Calculated properties

With PBEsol, we obtain for tetragonal (P42/nmc) HfO2 with Si on 3.12% of the cation sites and Ce on 3.12% of the cation sites (stress-free, one quasi-random Hf30SiCeO64 cell) (remark: not checked against measurements; the tetragonal cell is distorted, and is tetragonal only on average) a min(apc, bpc, cpc) of 5.053 Å, a middle pseudocubic lattice parameter of 5.076 Å and a longest edge of the pseudocubic cell of 5.194 Å.
With PBEsol, we obtain for Tm-doped tetragonal (P42/nmc) HfO2 with Tm on 6.25% of cation sites and compensating vacancies on 1.56% of O sites (stress-free, Hf30Tm2O63 SQS supercell, one configuration) (remark: not checked against measurements) a min(apc, bpc, cpc) of 5.059 Å, a middle pseudocubic lattice parameter of 5.067 Å and a longest edge of the pseudocubic cell of 5.142 Å.
Calculations on the antipolar Pbca phase of ZrO2 with 12.5% Ce substitution on the cation sublattice (polar-phase (001) in-plane lattice, ε∥ = 0%, this phase in its lowest-energy epitaxial orientation, single quasirandom Zr28Ce4O64 supercell) with r²SCAN (remark: not checked against measurements) yield a min(apc, bpc, cpc) of 5.105 Å, a middle pseudocubic lattice parameter of 5.123 Å and a longest edge of the pseudocubic cell of 5.323 Å.
With PBEsol, we obtain for antipolar orthorhombic (Pbca) Hf0.5Zr0.5O2 with N on 1.56% of the anion sites and F on 1.56% of the anion sites (stress-free, Hf16Zr16O62NF SQS supercell, one configuration) (remark: not checked against measurements) a min(apc, bpc, cpc) of 5.012 Å, a middle pseudocubic lattice parameter of 5.068 Å and a longest edge of the pseudocubic cell of 5.233 Å.
With r²SCAN+rVV10, we obtain for the antipolar Pbca phase of HfO2 with Sc substituted on 6.25% of the cation sites and 1.56% of the O sites vacant for charge compensation (polar-phase (111) in-plane lattice, ε∥ = +1%, this phase in its lowest-energy epitaxial orientation, single quasirandom Hf30Sc2O63 supercell) (remark: not checked against measurements) a min(apc, bpc, cpc) of 5.026 Å, a middle pseudocubic lattice parameter of 5.073 Å and a longest edge of the pseudocubic cell of 5.248 Å.
Calculations on (La,V)-codoped HfO2 in the non-polar Pbcn phase, with La on 3.12% and V on 3.12% of cation sites (stress-free, Hf30LaVO64 SQS supercell, one configuration) with r²SCAN+rVV10 (remark: not checked against measurements) yield a min(apc, bpc, cpc) of 4.922 Å, a middle pseudocubic lattice parameter of 5.195 Å and a longest edge of the pseudocubic cell of 5.698 Å.
Calculations on Sn-substituted Hf0.5Zr0.5O2 (monoclinic, P21/c) with a Sn cation fraction of 6.25% (polar-phase (111) in-plane lattice, ε∥ = +2%, this phase in its lowest-energy epitaxial orientation, single quasirandom Hf15Zr15Sn2O64 supercell) with r²SCAN+rVV10 (remark: not checked against measurements) yield a min(apc, bpc, cpc) of 4.956 Å, a middle pseudocubic lattice parameter of 5.118 Å and a longest edge of the pseudocubic cell of 5.314 Å.
Calculations on ZrO2 (polar orthorhombic Pca2₁) doped with Ga on 6.25% of the cation sublattice and charge-balanced by vacancies on 1.56% of O sites (polar-phase (001) in-plane lattice, ε∥ = -2%, this phase in its lowest-energy epitaxial orientation, single quasirandom Zr30Ga2O63 supercell) with PBEsol (remark: not checked against measurements) yield a min(apc, bpc, cpc) of 4.940 Å, a middle pseudocubic lattice parameter of 5.142 Å and a longest edge of the pseudocubic cell of 5.267 Å.
Calculations on ZrO2 (polar orthorhombic Pca2₁) doped with Be on 3.12% of the cation sublattice and charge-balanced by vacancies on 1.56% of O sites (polar-phase (001) in-plane lattice, ε∥ = +2%, this phase in its lowest-energy epitaxial orientation, single quasirandom Zr31BeO63 supercell) with r²SCAN (remark: not checked against measurements) yield a min(apc, bpc, cpc) of 5.026 Å, a middle pseudocubic lattice parameter of 5.191 Å and a longest edge of the pseudocubic cell of 5.391 Å.
With r²SCAN+rVV10, we obtain for Ho-doped orthorhombic Pbcn HfO2 with 6.25% of cation sites doped and charge-compensating O vacancies on 1.56% of O sites (stress-free, Hf30Ho2O63 SQS supercell, one configuration) (remark: not checked against measurements) a min(apc, bpc, cpc) of 4.960 Å, a middle pseudocubic lattice parameter of 5.198 Å and a longest edge of the pseudocubic cell of 5.645 Å.
Calculations on (Y,Ta)-codoped HfO2 in the non-polar Pbcn phase, with Y on 6.25% and Ta on 6.25% of cation sites (polar-phase (001) in-plane lattice, ε∥ = -2%, this phase in its lowest-energy epitaxial orientation, single quasirandom Hf28Y2Ta2O64 supercell) with r²SCAN+rVV10 (remark: not checked against measurements) yield a min(apc, bpc, cpc) of 4.929 Å, a middle pseudocubic lattice parameter of 5.134 Å and a longest edge of the pseudocubic cell of 5.731 Å.
Calculations on the antipolar Pbca phase of HfO2 with Tb substituted on 18.8% of the cation sites and 4.69% of the O sites vacant for charge compensation (stress-free, Hf26Tb6O61 SQS supercell, one configuration) with LDA (remark: not checked against measurements; a more distorted form of the stress-free antipolar phase is lower) yield a min(apc, bpc, cpc) of 5.035 Å, a middle pseudocubic lattice parameter of 5.079 Å and a longest edge of the pseudocubic cell of 5.203 Å.
Calculations on HfO2 (polar orthorhombic Pca2₁) doped with Gd on 6.25% of the cation sublattice and charge-balanced by vacancies on 1.56% of O sites (polar-phase (111) in-plane lattice, ε∥ = -2%, this phase in its lowest-energy epitaxial orientation, single quasirandom Hf30Gd2O63 supercell) with r²SCAN+rVV10 (remark: not checked against measurements) yield a min(apc, bpc, cpc) of 5.013 Å, a middle pseudocubic lattice parameter of 5.044 Å and a longest edge of the pseudocubic cell of 5.202 Å.
Calculations on Ba-doped m-Hf0.25Zr0.75O2 (P21/c), 3.12 cat% Ba, with 1.56% compensating O vacancies (stress-free, Zr24Hf7BaO63 SQS supercell, one configuration) with LDA (remark: not checked against measurements) yield a min(apc, bpc, cpc) of 5.075 Å, a middle pseudocubic lattice parameter of 5.199 Å and a longest edge of the pseudocubic cell of 5.237 Å.
Calculations on non-polar orthorhombic (Pbcn) HfO2 with S on 6.25% of the anion sites (relaxed lattice, Hf32O60S4 simulation cell) with LDA (remark: not checked against measurements) yield a min(apc, bpc, cpc) of 4.982 Å, a middle pseudocubic lattice parameter of 5.187 Å and a longest edge of the pseudocubic cell of 5.609 Å.
Calculations on Zn-doped tetragonal (P42/nmc) Hf0.5Zr0.5O2 with Zn on 3.12% of cation sites and compensating vacancies on 1.56% of O sites (polar-phase (111) in-plane lattice, ε∥ = +2%, this phase in its lowest-energy epitaxial orientation, single quasirandom Zr16Hf15ZnO63 supercell) with r²SCAN+rVV10 (remark: not checked against measurements; the tetragonal cell is distorted, and is tetragonal only on average) yield a min(apc, bpc, cpc) of 5.087 Å, a middle pseudocubic lattice parameter of 5.099 Å and a longest edge of the pseudocubic cell of 5.221 Å.
With r²SCAN, we obtain for tetragonal (P42/nmc) ZrO2 with Pr on 18.8% of the cation sites and compensating vacancies on 4.69% of the O sites (stress-free, one quasi-random Zr26Pr6O61 cell) (remark: not checked against measurements; the tetragonal cell is distorted, and is tetragonal only on average; nearer to cubic than to tetragonal) a min(apc, bpc, cpc) of 5.198 Å, a middle pseudocubic lattice parameter of 5.208 Å and a longest edge of the pseudocubic cell of 5.226 Å.
Calculations on HfO2 in the centrosymmetric orthorhombic Pbcn structure with lanthanum and yttrium substituting for 3.12% and 3.12% of the cations, respectively, and charge-balancing vacancies at 1.56% of the oxygen positions (stress-free, Hf30LaYO63 SQS supercell, one configuration) with PBEsol (remark: not checked against measurements) yield a min(apc, bpc, cpc) of 4.950 Å, a middle pseudocubic lattice parameter of 5.211 Å and a longest edge of the pseudocubic cell of 5.677 Å.
With PBEsol, we obtain for non-polar orthorhombic (Pbcn) HfO2 with La on 12.5% of the cation sites and compensating vacancies on 3.12% of the O sites, with the dopants filling adjacent cation planes in turn, normal to the polar phase's c axis (stress-free, Hf28La4O62 cell) (remark: not checked against measurements) a min(apc, bpc, cpc) of 5.019 Å, a middle pseudocubic lattice parameter of 5.216 Å and a longest edge of the pseudocubic cell of 5.558 Å.
Calculations on antipolar orthorhombic (Pbca) HfO2 with Gd on 12.5% of the cation sites and compensating vacancies on 3.12% of the O sites (clamped to the polar phase's (001) plane at -2% biaxial strain, in its own lowest orientation, one quasi-random Hf28Gd4O62 cell) with PBEsol (remark: not checked against measurements) yield a min(apc, bpc, cpc) of 4.962 Å, a middle pseudocubic lattice parameter of 5.145 Å and a longest edge of the pseudocubic cell of 5.276 Å.
Calculations on HfO2:Sc,Mo (12.5 and 6.25 cat%, respectively) in the monoclinic P21/c phase (stress-free, Hf26Sc4Mo2O64 SQS supercell, one configuration) with HSE06 (remark: not checked against measurements) yield a min(apc, bpc, cpc) of 5.108 Å, a middle pseudocubic lattice parameter of 5.156 Å and a longest edge of the pseudocubic cell of 5.291 Å.
Calculations on undoped tetragonal Hf0.5Zr0.5O2 (P42/nmc) with charge-uncompensated vacancies on 3.12% of O sites (polar-phase (111) in-plane lattice, ε∥ = +2%, this phase in its lowest-energy epitaxial orientation, single quasirandom Hf16Zr16O62 supercell) with r²SCAN (remark: not checked against measurements; the tetragonal cell is distorted, and is tetragonal only on average) yield a min(apc, bpc, cpc) of 5.097 Å.
With LDA, we obtain for the antipolar Pbca phase of HfO2 with Y substituted on 12.5% of the cation sites and 3.12% of the O sites vacant for charge compensation (polar-phase (001) in-plane lattice, ε∥ = -2%, this phase in its lowest-energy epitaxial orientation, single quasirandom Hf28Y4O62 supercell) (remark: not checked against measurements) a min(apc, bpc, cpc) of 4.916 Å, a middle pseudocubic lattice parameter of 5.084 Å and a longest edge of the pseudocubic cell of 5.223 Å.
With r²SCAN, we obtain for Hf0.5Zr0.5O2 (polar orthorhombic Pca2₁) doped with Sr on 6.25% of the cation sublattice and charge-balanced by vacancies on 3.12% of O sites (polar-phase (111) in-plane lattice, ε∥ = 0%, this phase in its lowest-energy epitaxial orientation, single quasirandom Hf15Zr15Sr2O62 supercell) (remark: not checked against measurements) a min(apc, bpc, cpc) of 5.060 Å, a middle pseudocubic lattice parameter of 5.130 Å and a longest edge of the pseudocubic cell of 5.287 Å.
With r²SCAN, we obtain for the antipolar Pbca phase of HfO2 with 12.5% Ti substitution on the cation sublattice (polar-phase (111) in-plane lattice, ε∥ = +2%, this phase in its lowest-energy epitaxial orientation, single quasirandom Hf28Ti4O64 supercell) (remark: not checked against measurements) a min(apc, bpc, cpc) of 5.017 Å, a middle pseudocubic lattice parameter of 5.073 Å and a longest edge of the pseudocubic cell of 5.255 Å.
With r²SCAN, we obtain for Tb-doped tetragonal (P42/nmc) HfO2 with Tb on 6.25% of cation sites and compensating vacancies on 1.56% of O sites (stress-free, Hf30Tb2O63 SQS supercell, one configuration) (remark: not checked against measurements; the tetragonal cell is distorted, and is tetragonal only on average; the atoms moved further after the cell was relaxed, which leaves some stress) a min(apc, bpc, cpc) of 5.087 Å, a middle pseudocubic lattice parameter of 5.095 Å and a longest edge of the pseudocubic cell of 5.188 Å.
Calculations on non-polar orthorhombic (Pbcn) HfO2 with La on 6.25% of the cation sites and compensating vacancies on 1.56% of the O sites, with the dopants filling adjacent cation planes in turn, normal to the polar phase's b axis (relaxed lattice, Hf30La2O63 simulation cell) with r²SCAN (remark: not checked against measurements) yield a min(apc, bpc, cpc) of 4.954 Å, a middle pseudocubic lattice parameter of 5.240 Å and a longest edge of the pseudocubic cell of 5.713 Å.
With r²SCAN+rVV10, we obtain for (Ba,Ta)-codoped Hf0.5Zr0.5O2 in the non-polar Pbcn phase, with Ba on 3.12% and Ta on 6.25% of cation sites (stress-free, Zr15Hf14Ta2BaO64 SQS supercell, one configuration) (remark: not checked against measurements) a min(apc, bpc, cpc) of 4.968 Å, a middle pseudocubic lattice parameter of 5.211 Å and a longest edge of the pseudocubic cell of 5.699 Å.
With PBEsol, we obtain for the antipolar o-phase of Hf0.5Zr0.5O2 with space group P 2_1/b 2_1/c 2_1/a (Pbca) (polar-phase (011) in-plane lattice, ε∥ = -1%, this phase in its lowest-energy epitaxial orientation, single quasirandom Hf16Zr16O64 supercell) (remark: not checked against measurements) a min(apc, bpc, cpc) of 5.010 Å, a middle pseudocubic lattice parameter of 5.055 Å and a longest edge of the pseudocubic cell of 5.190 Å.
With r²SCAN, we obtain for tetragonal P42/nmc HfO2 with Sc and V substituting 3.12% and 3.12% of the cations, respectively (stress-free, Hf30ScVO64 SQS supercell, one configuration) (remark: not checked against measurements; the tetragonal cell has distorted in this method) a min(apc, bpc, cpc) of 5.060 Å, a middle pseudocubic lattice parameter of 5.083 Å and a longest edge of the pseudocubic cell of 5.215 Å.
With r²SCAN+rVV10, we obtain for Ho-doped m-Hf0.5Zr0.5O2 (P21/c), 12.5 cat% Ho, with 3.12% compensating O vacancies (stress-free, Hf14Zr14Ho4O62 SQS supercell, one configuration) (remark: not checked against measurements) a min(apc, bpc, cpc) of 5.157 Å, a middle pseudocubic lattice parameter of 5.219 Å and a longest edge of the pseudocubic cell of 5.310 Å.
Calculations on tetragonal (P42/nmc) ZrO2 with Gd on 12.5% of the cation sites and compensating vacancies on 3.12% of the O sites (clamped to the polar phase's (001) plane at +2% biaxial strain, in its own lowest orientation, one quasi-random Zr28Gd4O62 cell) with r²SCAN (remark: not checked against measurements; the tetragonal cell is distorted, and is tetragonal only on average) yield a min(apc, bpc, cpc) of 5.195 Å, a middle pseudocubic lattice parameter of 5.224 Å and a longest edge of the pseudocubic cell of 5.415 Å.